According to DFT (LDA), AlN in the NaCl (B1) structure containing 16.7% zinc and 16.7% titanium on the metal sites (stress-free, one quasi-random Al32Zn8Ti8N48 cell) (remark: not checked against measurements) has a lattice constant a of 4.091 Å.